bare Co(0001), ordered monolayer of the phosphonic acid C4H11O3P (R-PO(OH)2 → RPO3* + H2, R = butyl) by rev-vdW-DF2 (remark: not checked against measurements; a small difference, which magnifies errors) → reaction energy ΔE_r per molecule inserted into the monolayer (from 3.17 to 3.81 molecules/nm², negative if downhill) 0.8 eV, reaction energy ΔE_r per molecule inserted into the monolayer (from 3.81 to 4.76 molecules/nm², negative if downhill) -3.7 eV
a-In–Ga–Zn–O with cation ratio In:Ga:Zn = 3:1:1, O atom (neighbours Zn at 1.85 Å (which has 4 O), In at 2.09 Å (5 O), In at 2.19 Å (4 O), Zn at 2.42 Å (4 O); 2.55 Å from the defect) at an O vacancy holding one H (charge +1; as H on metal; the missing O was bonded to 2 In and 1 Zn; nearest metals In at 1.9 Å, In at 2.2 Å, Zn at 3.0 Å, Ga at 3.2 Å and In at 3.7 Å) by LAK on r2SCAN geometries (remark: such values missed their lab check; a learned potential made the glass; includes a lasting rearrangement of the glass) → ¹⁷O quadrupole coupling C_Q (eQV_zz/h) 3.75 MHz, η (EFG) 0.82
lithium aluminide (LiAl) in Fd-3m, V_Li–V_Al complex by r2SCAN + transition-state theory with r2SCAN vibrations (remark: this method missed its lab check on diffusion in compounds; its lowest form is 2 × Li vacancy plus Li on Al's site; a lower path may exist) → log10 of the defect diffusion coefficient in cm²/s at 300 °C -14.3
surface reaction CH2C(O)O(ads) + O(ads) → CHC(O)O(ads) + OH(ads) on Ru(10-15) by rev-vdW-DF2 → C-H bond length in the transition state (breaking bond) 1.44 Å, forming H-O bond distance at the TS 1.35 Å, modulus of the imaginary harmonic frequency of the transition structure on a rigid slab 1679 1/cm, net adsorbate charge at the transition state from Bader analysis -1.77 e, E_ZPE(TS) − E_ZPE(IS) -0.19 eV
isolated neutral Ni–Sn atom pair, energies in the center-of-mass system, collision at zero impact parameter, lowest state found by scalar-relativistic ωB97M-V (remark: not checked against measurements) → distance of closest approach r_0 at E = 1000 eV 0.620 Å, distance of closest approach r_0 at E = 3000 eV 0.4477 Å
cobalt cluster (n = 2) on a bare InP(110) substrate, most stable isomer identified, with any surface reaction by r2SCAN+rVV10 (remark: this method missed its lab check; an atom lies within the surface; it reacts with the surface, and a lower structure may well be missing) → energy per atom to break the cluster up completely into isolated adatoms on the surface 0.78 eV, cluster binding energy per atom with respect to atoms in vacuum (> 0 if bound) 3.74 eV
a-In–Ga–Zn–O with cation ratio In:Ga:Zn = 1:3:2, Ga atom (bonded to 4 O; 2.83 Å from the defect) at an O vacancy (charge +2; the missing O was bonded to 3 Ga; nearest metals Ga at 2.3 Å, Ga at 2.6 Å, Ga at 2.8 Å, Ga at 2.8 Å and Zn at 2.9 Å) by HSE06 on r2SCAN geometries (remark: such values missed their lab check; a learned potential made the glass) → ⁷¹Ga QCC (C_Q) 26.7 MHz
hydrogenated amorphous silicon-carbon alloy (a-SiC:H) with 42 at.% H (model composition Si40C44H60), reaction Si-H + H2O → Si-OH + H2 of one molecule with one Si-H bond, at one 1.48 Å bond picked as typical, with the attacked Si bonded to H at 1.48, C at 1.85, C at 1.87 and C at 1.89 Å, and the leaving H to 1 Si, in the product by r2SCAN+rVV10 (remark: the glass is a bond-switching model) → distance between the attacked Si and the O of the molecule 1.66 Å
the gas-phase dissociative ionization e⁻ + GaMe3(NHMe2) → GaMe2(NHMe2) + CH3⁺ + 2 e⁻ by r2SCAN-D4//ωB97X-D3(BJ) (remark: not checked against measurements) → thermodynamic threshold energy at 0 K 13.24 eV
B2 Ni7 Y3 in P63/mmc, relaxed using the r2SCAN functional by r2SCAN with spin–orbit coupling → a-axis ρ₀λ figure of merit in the constant-mean-free-path approximation 21.1 ×10⁻¹⁶ Ω m², c-axis ρ₀λ figure of merit in the constant-mean-free-path approximation 18.2 ×10⁻¹⁶ Ω m², resistivity-mean free path product ρλ in the constant-λ approximation (from the orientationally averaged conductivity) 20.0 ×10⁻¹⁶ Ω m²
free-standing h-BN monolayer with one B vacancy and one P atom on its surface by HSE06-D3(BJ) on r2SCAN+rVV10 geometries (remark: barely checked against measurements) → binding energy at the most stable site (relative to the free atom, positive if bound) 11.06 eV, energy relative to an adatom on the pristine sheet (at its deepest site) -10.89 eV
amorphous Si3N4 with 4.3 NH2 and 4.3 NH per 100 Å² of surface, tricarbonyl(trimethylenemethane)ruthenium adsorbed on a full inhibitor layer of benzenethiol (bound by PhSH + NH2* → C6H5S* + NH3; 3.4 per nm²), less one molecule per cell,, 1.16 nm² supercell by HSE06-D3(BJ)//r2SCAN+rVV10 (remark: not checked against measurements; one patch of a glass that a learned potential made; the slab has a lower form) → adsorption energy for molecular (undissociated) adsorption, negative if favourable -0.58 eV
zinc-blende Ge0.5Si0.5, Au_{Si} by r2SCAN with HSE06 band edges → zero-phonon line for hole capture in charge state -1 0.67 eV
amorphous In-Ga oxide (In:Ga = 1:1), O atom (bonded to 3 In; 3.57 Å from the defect) at an O vacancy holding one H (charge -1; as H on metal; the missing O was bonded to 3 In; nearest metals In at 1.7 Å, In at 1.9 Å, In at 2.4 Å, Ga at 3.4 Å and In at 3.4 Å) by HSE06 on r2SCAN geometries (remark: such values missed their lab check; a learned potential made the glass; metals trap two of the electrons, and in HSE06 such forms are almost never as stable as charge +1) → ¹⁷O quadrupole coupling C_Q (eQV_zz/h) 4.77 MHz
C15 ZrMo2 by LAK (remark: not checked against measurements) → ρ₀λ product (constant mean free path approximation) 12.3 ×10⁻¹⁶ Ω m²
aqueous cleavage of the Si-H bond of Si(NH2)3-H (a cluster model of hydrogen-rich nitride or polysilazane) by OH⁻, 3 additional explicit water molecules, 1 M etchant, associative mechanism by ωB97M-V/SMD//B3LYP-D4 (remark: this method missed its lab check) → electronic energy change from the isolated reactants to the product complex -118.7 kJ mol⁻¹
amorphous Al2O3 with 7.2 OH per nm², reaction PH3 → PH2* + H* (with the H going to the surface's O), 1.11 nm² cell by r2SCAN+rVV10 (remark: one patch of a glass that a learned potential made; other bonds change too; the slab has a lower form) → d_TS(H–O) of the bond formed in the reaction 1.17 Å, d_TS(P–Al) of the bond formed in the reaction 2.54 Å, d_TS(P–H) of the bond cleaved in the reaction 1.87 Å, lower bound on the magnitude of the imaginary vibrational frequency at the transition state 731 1/cm, ZPE correction to the transition-state energy, relative to the separated reactants -0.02 eV
bare Rh(111), C atom (in C2H5; bonded to 3 H and C) of reacted ZnEt2 (split into C2H5Zn (on Rh) and C2H5 (on Rh)), coverage 1.01 per nm² by r2SCAN ΔSCF on r2SCAN+rVV10 geometries (remark: not checked against measurements; other products may be lower) → C 1s binding energy plus adsorbate-free surface work function, minus the 1s binding energy of C bonded to 3 H and C in gaseous diethylzinc -1.11 eV, initial-state part of the C 1s shift (relative to C bonded to 3 H and C in gaseous ZnEt2, after adding the adsorbate-free surface's work function) 1.59 eV, final-state (screening) part of the C 1s shift (relative to C bonded to 3 H and C in gaseous ZnEt2, after adding the adsorbate-free surface's work function) -2.70 eV
reaction W(Cp)* → W(cyclo[CCHCHCHCH])* + H* on W(110) by r2SCAN+rVV10//rev-vdW-DF2 (remark: the same calculation in rev-vdW-DF2 missed its lab check) → E_TS − E_IS, with the adsorbed reactant as initial state 0.68 eV
rutile TiO2 supercell (8 formula units) with 2 In and 2 Sb substituting for Ti atoms, zero-stress geometry in C2/m, lowest-energy atomic arrangement found, directions of the perfect rutile cell, taking a ≤ b by PBEsol on r2SCAN+rVV10 geometries (remark: not checked against measurements) → mean Born effective charge Z*_aa of Ti 5.03 e, average Born effective charge of Ti along the b axis 5.03 e, average c-axis Born charge of titanium 7.40 e, mean Born effective charge Z*_aa of In 3.88 e, average Born effective charge of In along the b axis 3.88 e, average c-axis Born charge of indium 3.58 e
Hf2 In5 in P4/mbm, relaxed using the r2SCAN functional by DFT (r2SCAN) → ballistic-limit conductance per cross-sectional area, current crossing the (001) plane 0.549 ×10¹⁵ S/m², ballistic-limit conductance per cross-sectional area, current crossing the (100) plane 0.217 ×10¹⁵ S/m², ballistic-limit conductance per cross-sectional area, current crossing the (110) plane 0.206 ×10¹⁵ S/m², ballistic-limit conductance per cross-sectional area, current crossing the (101) plane 0.531 ×10¹⁵ S/m², ballistic-limit conductance per cross-sectional area, current crossing the (111) plane 0.514 ×10¹⁵ S/m²
the Σ11 (113)[1-10] symmetric tilt grain boundary in bcc Fe by DFT (r2SCAN) (remark: r2SCAN probably overstates its magnetism) → nearest-neighbour Fe–Fe distance 2.27 Å
amorphous SiO2 film surface with an areal OH density of 4.1/nm², reaction O-H* + RuCpEt(CO)2 → O-RuEt(CO)2* + CpH (RuCpEt(CO)2 = dicarbonyl(cyclopentadienyl)(ethyl)ruthenium), 1.45 nm² periodic slab, gas held at 10 Pa by transition-state theory on rev-vdW-DF2//r2SCAN+rVV10 (remark: this method missed its lab check on sticking probabilities; one patch of a glass that a learned potential made; the adsorbed and transition states count from slightly different forms of the surface; the reference surface relaxed to a lower form; the slab has a lower form; with estimated vibrations) → log10 of the net rate per site in s⁻¹ at 150 °C, ignoring competing reactions -10.4, log10 of the net rate per site in s⁻¹ at 250 °C, ignoring competing reactions -8.1, log10 of the net rate per site in s⁻¹ at 350 °C, ignoring competing reactions -6.6, log10 of the net rate per site in s⁻¹ at 450 °C, ignoring competing reactions -5.5
an isolated pair of neutral Co and Ir atoms, lowest electronic state found, relative to the separate atoms by scalar-relativistic r2SCAN (remark: not checked against measurements) → potential energy of interaction with the atoms 0.35 Å apart 7425.6 eV, potential energy of interaction with the atoms 0.4 Å apart 5015.2 eV, potential energy of interaction with the atoms 0.45 Å apart 3507.0 eV, potential energy of interaction with the atoms 0.5 Å apart 2519.2 eV, potential energy of interaction with the atoms 0.6 Å apart 1347.2 eV, potential energy of interaction with the atoms 0.7 Å apart 728.7 eV